Calculated properties

## a single Ir adatom on Nb(100)
r²SCAN+rVV10 results
adatom–Nb bond length (shortest) at the lowest-barrier diffusion transition state: 2.39 Å
hTS of the easiest hop (zero at the clean surface's outermost atom): 1.99 Å
Bader partial charge at the lowest-barrier hop's transition state: -1.07 e
magnitude of the adatom's Hirshfeld spin moment at the transition state of the lowest-barrier hop: 0.00 μB